{"formula": "SrAg2GeO4", "sg": "I222", "xc": "HSE06", "calculated direct band gap [eV]": 2.31, "calculated electronic band gap Eg with SOC included [eV]": 1.10}